Simulation summary

formula; space group; case; theory; lowest q = 0 optical phonon frequency ν_opt (minus sign if imaginary) [cm^-1]
trigonal HfRuI6; P-31m, #162; (0001)-plane biaxial strain: +1.5%, cell clamped out of plane; HSE06+D3; -33.03
tetragonal W3Mo5; P4mm, #99; -; EAM (force field); 74.04